orthorhombic K₃F₂Br [Immm, no. 71] / DFT (LDA) (remark: doubtful: it includes the strain energy of another functional's geometry) / formation energy per atom -2.56 eV per atom
triclinic MgZnCdS₃ [P1, no. 1] / DFT-PBEsol / formation energy per atom -0.96 eV per atom
Sr3VO4 [P2/c] / hybrid DFT (HSE06) / calculated direct gap E_g,dir 3.037 eV / highest spin moment of any atom 2.476 Bohr magnetons
rhombohedral Rb₃K₃Te₂SSe₃ [R3, no. 146] / DFT (LDA) / volume 34.9 Å3/atom
Sr3CaBr8 [I4/mmm], +3% uniaxial strain along [001] / DFT (r2SCAN) / calculated direct gap E_g,dir 4.653 eV
rhombohedral HgIn₄Sb₄S [R3m, no. 160] / r2SCAN+D3(BJ)+SOC / volume 32.9 Å3/atom
hexagonal CSi₃ [P6̄m2, no. 187] / PET-MAD-S 1.6 (machine-learned potential) / volume 14.6 Å3/atom
rhombohedral BaNiGa₂ [R3̄m, no. 166], on the lattice of BaIrGa2 / DFT (r2SCAN) / bulk resistivity at room temperature 46.5 uOhm cm
K6Ag2IBr3 [C2] / DFT (r2SCAN) / formation energy per atom -1.25 eV per atom
monoclinic Cu₂ZrSe₃ [C2/m, no. 12] / DFT (r2SCAN) / m_h* (harmonic average over directions) 0.505 m₀ / highest zone-center phonon frequency of the computed cell 271.9 1/cm
V3Cu2 [I4/mmm], at 6 GPa / hybrid DFT (HSE06) / mean density of states in a window of roughly ±0.2 eV centred on E_F 0.502 states/eV per atom
rhombohedral SrAg₂PbCl₆ [R3̄, no. 148], at 1.5 GPa / DFT (r2SCAN) / volume 27.6 Å3/atom
tetragonal Sc₂ZnGeN₄ [I4̄, no. 82] / HSE06+BSE / binding energy E_b of the lowest-energy direct exciton 0.361 eV / n(589 nm) with excitonic effects 2.561
La2Si2O7 [C2/m] / r2SCAN+D3(BJ)-ATM / electron effective mass m* 0.68 m₀
CdHg2ZnS4 [Amm2] / Stillinger-Weber (force field) / isotropic shear modulus μ (Hill approximation) 27.25 GPa / Young's modulus E in the Hill approximation 71.98 GPa / highest zone-center phonon frequency of the computed cell 417.0 1/cm / ν (Hill average) 0.321 / longitudinal sound velocity v_l (polycrystalline) 4.078 km s⁻¹ / isotropic aggregate V_S 2.096 km s⁻¹
rhombohedral Sr₂SSe [R3̄m, no. 166] / DFT-PBEsol / isotropic shear modulus μ (Hill approximation) 31.70 GPa / Young's modulus E in the Hill approximation 78.24 GPa / elastic tensor component C11 88.76 GPa / elastic tensor component C12 25.10 GPa / elastic tensor component C13 33.29 GPa